{"compound": "β-Si3N4(0001) with 6.0 NH2 and 6.0 NH per nm²", "system": "band of the bend of NH bonded to two Si (the lower in wavenumber of 2 such; one mode per cell) at the reacting site after the step N-H* + MoF6 → N-MoF5* + HF, 1.5 nm² cell", "method": "GGA-PBEsol", "remark": "not checked against measurements; the product may have lower forms; rough, from few k-points", "infrared intensity (per cell, summed over both in-plane directions) [km/mol]": 30}
{"compound": "clean GaN(11-20) surface", "system": "reaction AlCl3(g) → AlCl2* + Cl* (dissociative adsorption; AlCl2 goes to the N atom and Cl to the Ga atom) at two bonded surface atoms (bare Ga and bare N), periodic cell with a 1.14 nm² cross section", "method": "RPBE//r2SCAN+rVV10", "remark": "not checked against measurements", "adsorption energy before reaction (negative if bound) [eV]": -1.88, "reaction energy (from the separated reactants to the product) [eV]": -0.46}
{"compound": "InGaZnO4 (amorphous, quench rate = 3 K/ps)", "system": "O atom (bonded to 3 In and 1 Zn; 2.70 Å from the defect) at interstitial H (charge +1; as a hydroxyl; nearest metals Zn at 2.4 Å, Zn at 2.5 Å, In at 2.6 Å, In at 2.8 Å and Ga at 3.3 Å)", "method": "HSE06 on r2SCAN geometries", "remark": "such values missed their lab check; a learned potential made the glass", "quadrupole coupling C_Q of ¹⁷O [MHz]": -1.99}
{"compound": "hcp Ru (43-73) twin boundary", "method": "r2SCAN meta-GGA", "remark": "this method missed its lab check; a lower structure may exist", "grain boundary energy [J/m²]": 2.023, "excess volume per area [Å]": 0.23}